crystal & space group & case & expt. & method & remark & result \\
\hline
wurtzite ZnTe & P63mc & - & ZnTe (F-43m): cohesive energy 2.4 eV per atom; ZnTe (cubic, F-43m): density 5.636 g/cm³ (single crystal, 298 K) & r2SCAN+rVV10 & - & crystal density 5.70 g/cc; energy relative to the most stable decomposition products 6 meV atom⁻¹; E_coh 2.62 eV per atom \\
Hf3Zr2Al2Si2 & P21/c & - & - & r2SCAN & - & magnetic moment per atom 0.00 μ_B/atom \\
double perovskite Sr2CeIrO6 & - & - & - & r2SCANh & - & E_f -2.64 eV per atom \\
DyAsTe & Pnma, orthorhombic & - & - & r2SCAN & 4f moments left out & magnetic moment per atom 0.00 μ_B/atom \\
Mg3V2O8 & Cmce & neutral V vacancy & - & r2SCAN & - & M_tot(with vacancy) − M_tot(pristine) 1 μ_B \\
CsMnAs & P4/nmm, tetragonal & - & - & r2SCAN+rVV10 & - & E_f -0.68 eV per atom \\
ScTiN2(110) & P4/mmm, tetragonal & - & - & r2SCAN & - & WF 2.41 eV \\
Ba3ZnAl4(100) & Pmmn, orthorhombic & - & - & r2SCAN & - & WF 2.82 eV \\